At the r2SCAN+rVV10 level, CdCa₂BaS₄ (space group Cmcm) shows a cell volume per atom of 25 Å^3/atom.
At the r2SCAN+rVV10 level, PuCaCs₂I₆ (space group Fm3̄m) shows a cell volume per atom of 48 Å^3/atom.
According to r2SCAN meta-GGA, Zr₄CAs₂N (space group P3̄m1) has a cell volume per atom of 16 Å^3/atom.
According to r2SCAN meta-GGA, Ag₆Ca₈Sr (space group R3̄) has a cell volume per atom of 30 Å^3/atom.